Computed values

crystal & space group & case & method & result \\
\hline
HgAg$_{2}$GeSeS$_{3}$ & Cm, monoclinic & $\mathrm{Cr_{Ag}}$ & r²SCAN, against HSE06's band edges & defect's donor level, below the conduction-band bottom 0.04 eV; defect's deepest level, from the nearer band edge 0.28 eV; peak of the defect's emission 0.55 eV; defect's classical barrier to capture 0.36 eV \\
dysprosium cobaltate (DyCoO$_{3}$) & Pnma, orthorhombic & - & r2SCAN meta-GGA & density 8.79 g/cm³; energy above competing phases -25 meV/atom \\